We ran HSE06 on a (10-10) slab of Hf2Co3Ge (~9 Å thick, indexed on the ordered crystal's axes, outermost Co replaced by Ni) and found that its calculated band gap is 0.00 eV.
We ran PBEsol on the Cs2IrCl4Br2 (1 0 0) surface [I4/mmm] (thickness t = 7.4 Å) and found that its calculated band gap is 0.00 eV.
When the Ti5CN4 (1 1 0) surface [I4/mmm] (thickness t = 6.3 Å) is calculated with r2SCAN, the calculated band gap is 0.00 eV.
When a sheet of RhPoAt [C2/m] (2 layers) is calculated with rev-vdW-DF2, the calculated band gap is 0.32 eV.
We ran HSE06 on the Sc4FeAl3 (1 1 0) surface [P4/mmm] (thickness t = 11.3 Å) and found that its calculated band gap is 0.00 eV.
When ordered Mg0.2Cd0.4Hg0.4Se [I-4m2] is calculated with HSE06, the calculated band gap is 0.96 eV.
We ran PBEsol+DMFT on La4Ni5PtMn2Si8 [I-42m] and found that its calculated band gap is 0.00 eV.
When the (100) surface of YRu2CP [Cmcm] (5.6 Å film) is calculated with PBEsol, the calculated band gap is 0.00 eV.